Within r²SCAN, AlMg4Sc5 (P4/mmm, No. 123) is found to have a bulk modulus K of 56 GPa.
Within r²SCAN, Al3ScLa12 (P4/mmm, No. 123) is found to have a bulk modulus K of 37 GPa.
Within r²SCAN, potassium perchlorate (KClO4) (Pnma, No. 62) is found to have a bulk modulus K of 22 GPa. Experimentally, KClO4 (Pnma) has a bulk modulus of 19.3 GPa.
C30H20Cu4N2O16 (P-1) was studied in r2SCAN+rVV10, where its bulk modulus K equals 33 GPa.
Within r²SCAN, KHTeOF4 (P2_1, No. 4) is found to have a bulk modulus K of 20 GPa.
C20H16Cd2N10O16 (P-1, No. 2) was studied in r2SCAN+rVV10, where its bulk modulus K equals 25 GPa.
Fe3O16P2 (P-1, No. 2) was studied in r2SCAN+U+rVV10, where its bulk modulus K equals 21 GPa.
Al4PtCa (Cmcm, No. 63) was studied in r²SCAN, where its bulk modulus K equals 85 GPa.
gallium niobate (GaNbO4) (C2/m, No. 12) was studied in r²SCAN, where its bulk modulus K equals 188 GPa.
Within r²SCAN, Ga2Mg5Sr (Immm, No. 71) is found to have a bulk modulus K of 41 GPa.
Within r²SCAN, dinickel germanide (Ni2Ge) (P6_3/mmc, No. 194) is found to have a bulk modulus K of 198 GPa.
AuPt2Ca3 (Cmmm, No. 65) was studied in r²SCAN, where its bulk modulus K equals 70 GPa.
Within r²SCAN, Tb5Mg24 (I-43m) is found to have a bulk modulus K of 41 GPa.
Within r²SCAN, Ag4SrSb2 (R-3m, No. 166) is found to have a bulk modulus K of 57 GPa.
CuPt6Co (Fm-3m, No. 225) was studied in r²SCAN, where its bulk modulus K equals 245 GPa.
HfPdIn2 (P4/mmm) was studied in r²SCAN, where its bulk modulus K equals 119 GPa.